Calculated properties

Calculations on the Cu(Al) defect in rhombohedral perovskite LaAlO3 (in its lowest form at each charge) with r2SCAN (remark: rough, as the host's stress is far from linear; not checked against measurements) yield a pressure coefficient of ε(-1/-2) − E_V of 36 meV/GPa and a pressure coefficient of E_C − ε(-1/-2) of -42 meV/GPa.

Calculations on interstitial Si in α-quartz SiO2 (P3221) (in its lowest form at each charge) with r2SCAN (remark: a doubtful state; depends on the cell's size; not checked against measurements) yield a pressure coefficient of ε(+4/+2) − E_V of 57 meV/GPa and a pressure coefficient of E_C − ε(+4/+2) of 36 meV/GPa.